DFT results

* Sr4BaO5 in C2/m: DFT (LDA) (remark: doubtful) electron effective mass 0.49 m_0
* Sc2S2Se in R-3m: r²SCAN+D3(BJ) electron effective mass 0.83 m_0
* AsSCl in P63mc: LDA (VWN) electron effective mass 0.47 m_0
* V2Mg2O7 in C2/m: EV93 (remark: doubtful) electron effective mass 2.38 m_0